rVV10 run on rhombohedral S5SeZr3 (R3, no. 146) finished: formation energy = -1.6 eV/atom
r2SCAN+D3(BJ)-ATM run on rhombohedral LaO9Sr3Y3 (R3, no. 146) (remark: doubtful: it includes the strain energy of another functional's geometry) finished: formation energy = -3.5 eV/atom
LAK run on orthorhombic AlBiO3 (Amm2, no. 38) (remark: doubtful: it includes the strain energy of another functional's geometry) finished: formation energy = -2.3 eV/atom
MACE-MPA-0 (machine-learned potential) run on monoclinic Ba2Cu6Ga3Sr (C2/m, no. 12) finished: formation energy = -0.2 eV/atom